crystal & space group & case & method & remark & result \\
\hline
K2FeCuC6N6 & P-1 & neutral N vacancy (site 3 of 3), 32-atom cell & r²SCAN & - & total magnetization of the cell 1 Bohr magnetons; largest atomic spin magnetic moment 0.560 Bohr magnetons \\
BiBrSr4Te2 & I4/mmm, No. 139 & selenium atom occupying a bromine lattice site, 1 in every 4 substituted & r²SCAN & doubtful & total magnetization of the cell 0.204 Bohr magnetons; largest atomic spin magnetic moment 0.085 Bohr magnetons \\
K2O3SW & P-1, No. 2 & antimony atom occupying a sulfur lattice site, 1 in every 4 substituted & PBEsol & - & total magnetization of the cell 1 Bohr magnetons; largest atomic spin magnetic moment 0.298 Bohr magnetons \\
theta-Al2O3 & C2/m & H substituting for O (site 1 of 3), 4.17% H & PBEsol & - & total magnetization of the cell 1 Bohr magnetons; largest atomic spin magnetic moment 0.097 Bohr magnetons \\
CuAl2-type FeGe2 & - & gold atom occupying a germanium lattice site, 1 in every 16 substituted & PBEsol & doubtful & total magnetization of the cell 9.431 Bohr magnetons \\
O8Si2Sr3V & P-3m1, No. 164 & arsenic atom occupying a silicon lattice site, 1 in every 6 substituted & r2SCAN+D3(BJ)-ATM & - & total magnetization of the cell 8 Bohr magnetons; largest atomic spin magnetic moment 2.132 Bohr magnetons \\
Ca2ClN & P63/mmc, No. 194 & neutral chlorine vacancy defect, simulation box of 32 atoms & MS1 & - & total magnetization of the cell 1 Bohr magnetons; largest atomic spin magnetic moment 0.016 Bohr magnetons \\
Al2Cl8V & C2/c, No. 15 & neutral helium interstitial defect, simulation box of 44 atoms & r²SCAN & - & total magnetization of the cell 12 Bohr magnetons; largest atomic spin magnetic moment 2.604 Bohr magnetons \\
ordered Sc0.25In0.5Al0.25N & Amm2, No. 38 & magnesium atom occupying a scandium lattice site, 1 in every 4 substituted & PBEsol & doubtful & total magnetization of the cell 0.440 Bohr magnetons; largest atomic spin magnetic moment 0.047 Bohr magnetons \\
H6LaNaOs & F-43m, No. 216 & calcium atom occupying a sodium lattice site, 1 in every 8 substituted & PBEsol & doubtful: the moment doesn't fit the electron count, so bands are partly filled on this k-mesh & total magnetization of the cell 0.687 Bohr magnetons; largest atomic spin magnetic moment 0.024 Bohr magnetons \\
ordered W0.25Mo0.75 & Fm-3m, No. 225 & iron atom occupying a molybdenum lattice site (next to 4 Mo and 4 W), x_Fe = 8.33% & HSE06 & doubtful: the k-mesh, or the interpolation on it, may be too coarse & total magnetization of the cell 2 Bohr magnetons \\
tetragonal O3SrTi & I4/mcm, No. 140 & hydrogen atom occupying an oxygen lattice site (6-fold site), 1 in every 24 substituted & HISS & doubtful & total magnetization of the cell 0.500 Bohr magnetons; largest atomic spin magnetic moment 0.056 Bohr magnetons \\
ordered K0.5Na0.5MgP & P4mm, No. 99 & neutral phosphorus vacancy defect (site 1 of 2), simulation box of 24 atoms & HLE17 & doubtful & total magnetization of the cell 0.999 Bohr magnetons \\
alpha-O5V2 & - & yttrium atom occupying a vanadium lattice site, 1 in every 8 substituted & r²SCAN & - & total magnetization of the cell 2 Bohr magnetons; largest atomic spin magnetic moment 1.321 Bohr magnetons \\
orthorhombic BeSiN2 & Pna21 & neutral Be-on-Si antisite, 32-atom cell & r²SCAN & doubtful: the moment doesn't fit the electron count, so bands are partly filled on this k-mesh & total magnetization of the cell 0.830 Bohr magnetons; largest atomic spin magnetic moment 0.443 Bohr magnetons \\
wolframite-type O4ScTa & P2/c, No. 13 & lutetium atom occupying a tantalum lattice site, x_Lu = 25% & WC & - & total magnetization of the cell 1.999 Bohr magnetons; largest atomic spin magnetic moment 0.285 Bohr magnetons \\